When the (11-20) surface of NiAs-type IrTe is calculated with GGA-PBE, the vacuum work function is 4.36 eV. We ran r²SCAN on the (110) surface of WAl12 [Im-3] and found that its vacuum work function is 4.02 eV. We ran r2SCAN+rVV10 on tetragonal SrAg2S2 [No. 141] and found that its calculated density is 5.24 g/cm³, its decomposition energy (negative if stable) is 15 meV per atom and its atomisation energy per atom is 3.93 eV per atom. When the (211) surface of CsCl-type ScZn is calculated with GGA-PBE, the vacuum work function is 3.49 eV. When ZnO doped to 10^18 cm⁻³ with lithium, grown at 1050 °C in 10^0 bar of hydrogen with the anion chemical potential a fraction 0.8 of the way from the anion-poor to the anion-rich limit, and subsequently annealed at 1000 °C is calculated with VASP (PBEsol with hybrid band edges) (remark: hydrogen from H2 or its compound with the anion, whichever gives it the lower chemical potential), the acceptor binding energy is 0.400 eV. When Ge in Si(001) (strain +4%, Δμ_Sb = −0.2 eV) is calculated with our DFT code (LDA), the γ_surf is 0.618 J/m^2, the clearing chemical potential is -0.956 eV, the mean value of the surface stress is 0.444 N/m, the distance to the nearest phase boundary is 0.70 eV and the segregation energy (E_segr) is -0.0581 eV. When OV⁰ in 3C-SiC with cap Ge+Ge+Ge at (+0.8, +0.8, 0)% strain is calculated with VASP (PBE, k-mesh), the 0–0 transition energy is 0.9675 eV. When tetragonal MgZrIr2Sb2 [No. 115] is calculated with r²SCAN, the formation energy per atom is -0.74 eV per atom. When trigonal BiCuS2 [No. 156] is calculated with r²SCAN, the magnetic moment per atom is 0.00 μB/atom. We ran r2SCAN+rVV10 on the (001) surface of tetragonal bismuth orthoarsenate (BiAsO4) [No. 88] and found that its ionization potential (semilocal DFT) is 7.76 eV and its electron affinity (semilocal DFT) is 4.21 eV. When the (001) surface of tetragonal ScV4 [No. 129] is calculated with GGA-PBE, the vacuum work function is 3.10 eV. When the (110) surface of tetragonal TiPtAu [No. 129] is calculated with r²SCAN, the surface energy per unit area is 1.52 J/m^2.